First-principles data

HISS predicts that Ti3TaCo4Si4 in Pmm2 (using the Ti3TaCo4Al4 cell parameters) has a net moment of 0.56 μB/atom.
DFT-r2SCAN gives ZnMn2CrO6 in R3 a net moment of 0.40 μB/atom.
DFT (LDA) gives W2Co2Ni3 in Cmmm (120° spin spiral) a net moment of 0.00 μB/atom.
rSCAN gives Co5Ru4 in I4/mmm a net moment of 1.34 μB/atom.
DFT-PBEsol gives Rb3OsS4 in I4/mmm a net moment of 0.08 μB/atom.
mTASK predicts that RbCrTeO6 in P312 (under 5 GPa) has a net moment of 0.11 μB/atom.
TPSSh predicts that MnGe3SSe3 in Cm (remark: not the ground state) has a net moment of 0.62 μB/atom.
DFT-PBEsol predicts that Ag3PrBi2 in P-3m1 has a net moment of 0.35 μB/atom.
HSE12 predicts that MgMn2NbO6 in P1 has a net moment of 0.10 μB/atom.
HISS gives MnPd2In in Fm-3m ((001) plane strained biaxially by +3%, remaining dimensions unchanged) a net moment of 1.19 μB/atom.
AM05 gives MnPtCu2 in I4/mmm (moments aligned ↑↑↓) a net moment of 0.34 μB/atom.
DFT-r2SCAN gives Rb2NiBr5 in I4mm a net moment of 0.12 μB/atom.
WC gives HfZrPtCo in F-43m a net moment of 0.19 μB/atom.
PBEsol+SOC predicts that Sr3NiN2O in P4/mmm ((001) biaxial strain, ε = -0.75%) has a net moment of 0.00 μB/atom.
DFT-PBEsol predicts that SmB5C in P4mm ((001) biaxial strain, ε = -0.5%) has a net moment of 0.84 μB/atom.
DFT (LDA) gives Mn4N in Pm-3m (-0.8% uniaxial strain along [111]) a net moment of 0.33 μB/atom. As measured, unstrained Mn4N (fcc, Pm-3m) has a saturation moment per atom of 0.228 μB.
TM predicts that Ba2SrFe3O9 in P-3m1 has a net moment of 0.72 μB/atom.
DFT-PBEsol gives WCrSi4C6 in P3m1 a net moment of 0.16 μB/atom.
DFT-r2SCAN predicts that MnGa2SbO8 in Cmmm (at 15 GPa) has a net moment of 0.17 μB/atom.
v2-sregTM predicts that Y2ScRu9 in R-3m has a net moment of 0.15 μB/atom.
DFT-HSE06 predicts that K4NiO4 in C2/m (↑↓↑↓ spin stacking of (001) planes) has a net moment of 0.00 μB/atom.
r2SCAN+rVV10 gives TiCoIrAg in P4_222 (remark: doubtful) a net moment of 0.25 μB/atom.
DFT-r2SCAN gives Mn3VRh4 in Im-3m a net moment of 1.77 μB/atom.
rev-vdW-DF2 predicts that Ba2CoO2Cl2 in I4/mmm has a net moment of 0.36 μB/atom.